Calculated properties

r2SCAN on HSE06 geometries gives a Hg dopant on a Hf site (Hg_Hf) in monoclinic HfO2 in P2_1/c (charge -3, spin 1/2, about C1 symmetry, nucleus: O with 3 Hf at 2.06 to 2.12 Å, 2.39 Å from the atom with the most spin) (remark: this charge is never the stable one) a ¹⁷O quadrupole coupling constant of 0.41 MHz and a site spin magnetisation (Voronoi-cell integration) of 0.073 electrons.